Calculated properties

monoclinic CoCu₇Al₂ (Pm, no. 6) by vdW-DF (remark: doubtful: it includes the strain energy of another functional's geometry) -> energy of mixing from Cu4Al and Co4Al in the R-3m structure 18.41 meV/atom